Calculated properties

rutile TiO₂ supercell (16 formula units) with 1 Be substituting for Ti and 2 F for O, lowest arrangement found, stress-free, space group P1, the ideal rutile cell's axes a ≤ b, single domain at 0 K and fixed strain
functional: LDA
remark: the same calculation in r2SCAN+rVV10 missed its lab check; the rutile cell is partly reconstructed; the rutile cell can't hold a distortion that may lower it; undoped rutile TiO2 comes out much too soft
large-signal permittivity along c over ±1 MV/cm: 131
induced dipole moment per unit volume at 1 MV/cm along +c or −c, whichever is dielectrically stiffer: 11.48 μC/cm2
energy storage density at 1 MV/cm in the stiffer direction along the c axis: 5.64 J/cm³
field-induced polarization at 1 MV/cm along c (softer field polarity): 11.56 μC/cm2
capacitive energy density at a c-axis field of 1 MV/cm (dielectrically softer polarity): 5.72 J/cm³

gas-phase reaction Ir(acac)(chd) → Ir(acac) + chd, acac: acetylacetonato, chd: 1,3-cyclohexadiene
functional: a collision-limit estimate on CCSD(T)//PBE0-D3(BJ)
remark: not checked against measurements
log10 k∞ (s⁻¹), upper bound, 200 °C: -25.9
log10 k∞ (s⁻¹), upper bound, 300 °C: -17.9
log10 k∞ (s⁻¹), upper bound, 400 °C: -12.3

CH₃(a) → CH₂(a) + H(a) on Al₃Sc(111)-Al/Sc
functional: RPBE//rev-vdW-DF2
remark: not checked against measurements
energy change of the surface reaction, each species adsorbed on its own: -0.17 eV

2H-phase WS₂ (P63/mmc) with 1.56% Cl-for-S substitution (dopant concentration 5.7×10²⁰ cm⁻³), bulk layered crystal, periodic array of neutral dopants, at the undoped r2SCAN+rVV10 lattice, no spin-orbit coupling
functional: r2SCAN on r2SCAN+rVV10 geometries
remark: not checked against measurements
energy of the conduction valley at 0.25 of the way from K to H relative to the band edge (undoped host): 0.168 eV
change on doping in the energy of the conduction valley at 0.25 of the way from K to H relative to the band edge: 0.086 eV

N on O's site in amorphous In-Ga-Zn oxide (In:Ga:Zn = 2:1:2), mean over sites
functional: r²SCAN
remark: a learned potential made the glass; not checked against measurements, and a related check on crystals missed; a single hole may be bound too weakly
transition level ε(+/0) measured down from the CBM: 0.57 eV
transition level ε(0/−) measured down from the CBM: 0.44 eV
transition level ε(+/0) measured from the VBM: 0.64 eV
transition level ε(0/−) measured from the VBM: 0.76 eV

the reaction CH3C(C)CHC(C)CH3* → CH3C(C)CH* + CH3CC* on Ru(0001) precovered with 9.8 O per nm², 1.02 nm² cell
functional: r2SCAN+rVV10//rev-vdW-DF2
remark: the same calculation in rev-vdW-DF2 missed its lab check on clean surfaces' barriers; the barrier may be too high, as the path starts above the reactants' lowest state
activation energy from the adsorbed reactant: 2.53 eV
transition-state energy relative to the separately adsorbed products: 1.55 eV
TS energy shift, covered minus clean surface, gas-referenced: 2.52 eV

Li atom inserted into amorphous TiN, relaxed from the largest voids, mean over sites
functional: RPBE on r2SCAN geometries
remark: the same calculation in r2SCAN missed its lab check; a learned potential made the glass; other atoms move most in some hops; the glass settled further at some sites; some hops end in hardly any well; single hops understate the barrier to diffusion
single-hop diffusion barrier, easiest hop: 0.99 eV
insertion energy at the transition state of the easiest hop, with respect to bulk Li: 0.56 eV

the reaction Ir(EtCp)(CO)2(g) + 1/2 O3(g) → Ir(s) + cyclo[C(CHCH3)CHCHCHCH](g) + 2 CO(g) + 1/2 O2(g) + 1/2 H2O(g)
functional: ωB97M(2) with measured sublimation enthalpies
remark: the same calculation in ωB97M-V missed its lab check
298 K reaction enthalpy: 0.60 eV

clean (100) surface of TiN, reaction [C4H9S]* + MoO2Br2 → Br* + [C4H9S]MoO2Br* at a full inhibitor layer of butanethiol (bound by BuSH → C4H9S* + ½ H2; 5.6 per nm²), less one molecule per cell,, 1.78 nm² cell, gas at 10 Pa
functional: transition-state theory on r2SCAN+rVV10
remark: not checked against measurements; a higher saddle may lie on the way; from a constrained structure, not a true saddle; in the adsorbed product the ligand only bridges to the surface; other bonds change too; the reference layer relaxed to a lower form; the top may be a constrained point on the way into the layer; with estimated vibrations
log10 of the reverse rate constant in s⁻¹ at 400 °C: -1.3

MoSi₂ (I4/mmm, no. 139), decohesion between adjacent (101) planes, C11b structure, cut between atomic planes 0.98 Å apart, with Si outermost on both sides
functional: r²SCAN
traction at a rigid opening displacement of 1.05 Å: 28.7 GPa
traction at a rigid opening displacement of 1.4 Å: 15.1 GPa
traction at a rigid opening displacement of 1.9 Å: 6.12 GPa
traction at a rigid opening displacement of 2.6 Å: 2.38 GPa
traction at a rigid opening displacement of 3.6 Å: 0.74 GPa

adlayer of acac on the Ni/Si-terminated NiSi(111) surface, 1.54 nm² cell, acac: acetylacetonate
functional: RPBE//rev-vdW-DF2
remark: not checked against measurements
integral formation energy per adsorbate at 0.6 nm⁻² coverage, vs. CH₄(g), H₂O(g) and H₂(g): 5.35 eV
integral formation energy per adsorbate at 1.3 nm⁻² coverage, vs. CH₄(g), H₂O(g) and H₂(g): 5.32 eV
integral formation energy per adsorbate at 1.9 nm⁻² coverage, vs. CH₄(g), H₂O(g) and H₂(g): 5.41 eV
integral formation energy per adsorbate at 2.6 nm⁻² coverage, vs. CH₄(g), H₂O(g) and H₂(g): 5.58 eV

gas-phase reaction Ir(allyl)(chd) → Ir(chd) + allyl, chd: 1,3-cyclohexadiene
functional: a collision-limit estimate on ωB97M-V//PBE0-D3(BJ)
remark: not checked against measurements
log10 k∞ (s⁻¹), upper bound, 200 °C: -24.9
log10 k∞ (s⁻¹), upper bound, 300 °C: -17.0
log10 k∞ (s⁻¹), upper bound, 400 °C: -11.5